Simulation summary

PET-MAD-S 1.6 (machine-learned potential) predicts that AuAg₄ (I4/m, No. 87) has an elastic constant C44 of 39.78 GPa, a Poisson's ratio (Hill average) of 0.364, a longitudinal speed of sound in a polycrystal of 3.295 km/s, a transverse speed of sound in a polycrystal of 1.525 km/s and an elastic Debye temperature of 196.9 K.
MACE-MPA-0 (machine-learned potential) gives LiRuO₃ (R3̄c, No. 167) an elastic constant C44 of 78.93 GPa, a Poisson's ratio (Hill average) of 0.311, a longitudinal speed of sound in a polycrystal of 6.926 km/s, a transverse speed of sound in a polycrystal of 3.624 km/s and an elastic Debye temperature of 559.3 K.
PET-OMAD-S+D3(BJ) (machine-learned potential) predicts that SnSbSe3 (R-3) has an elastic constant C44 of 18.22 GPa, a highest zone-centre vibration of the computed cell of 225.3 cm⁻¹ and a Poisson's ratio (Hill average) of 0.320.
SevenNet-l3i5 (machine-learned potential) predicts that Cs₂SnCl₂I₂ (I4/mmm, No. 139) has an elastic constant C44 of 0.92 GPa and a Poisson's ratio (Hill average) of 0.356.
PET-MAD-S 1.6 (machine-learned potential) gives Ba₂SrIn (P4/mmm, No. 123) an elastic constant C44 of 10.52 GPa and a Poisson's ratio (Hill average) of 0.220.
MEAM (force field) predicts that V2Pt3 (I4/mmm) has an elastic constant C44 of 156.7 GPa, a Poisson's ratio (Hill average) of 0.265, a longitudinal speed of sound in a polycrystal of 5.380 km/s, a transverse speed of sound in a polycrystal of 3.041 km/s and an elastic Debye temperature of 414.6 K.
EAM (force field) predicts that Ta4Pd (P-1) has an elastic constant C44 of 82.52 GPa, a Poisson's ratio (Hill average) of 0.347, a longitudinal speed of sound in a polycrystal of 4.079 km/s, a transverse speed of sound in a polycrystal of 1.973 km/s and an elastic Debye temperature of 252.4 K.
SevenNet-l3i5 (machine-learned potential) predicts that Ag8Sn (I4/mmm) has an elastic constant C44 of 16.65 GPa, a highest zone-centre vibration of the computed cell of 130.5 cm⁻¹, a Poisson's ratio (Hill average) of 0.419, a longitudinal speed of sound in a polycrystal of 3.245 km/s, a transverse speed of sound in a polycrystal of 1.211 km/s and an elastic Debye temperature of 154.1 K.
PET-OMAD-S (machine-learned potential) gives Sc₂C₃N₆ (R32, No. 155) an elastic constant C44 of 32.99 GPa, a highest zone-centre vibration of the computed cell of 2067 cm⁻¹, a Poisson's ratio (Hill average) of 0.334, a longitudinal speed of sound in a polycrystal of 7.652 km/s, a transverse speed of sound in a polycrystal of 3.819 km/s and an elastic Debye temperature of 536.2 K.
PET-OMat-S (machine-learned potential) predicts that Zn₃S₂Te (P3m1, No. 156) has an elastic constant C44 of 21.99 GPa and a Poisson's ratio (Hill average) of 0.293.
MACE-MPA-0 (machine-learned potential) predicts that ordered Mg₀.₂Cd₀.₈O (I4/m, No. 87) has an elastic constant C44 of 52.62 GPa, a Poisson's ratio (Hill average) of 0.327, a longitudinal speed of sound in a polycrystal of 5.153 km/s, a transverse speed of sound in a polycrystal of 2.614 km/s and an elastic Debye temperature of 372.3 K.
PET-MAD-S 1.6 (machine-learned potential) gives Ba₅Ga (P4/mmm, No. 123) an elastic constant C44 of 7.88 GPa, a Poisson's ratio (Hill average) of 0.215, a longitudinal speed of sound in a polycrystal of 2.285 km/s, a transverse speed of sound in a polycrystal of 1.376 km/s and an elastic Debye temperature of 121.3 K.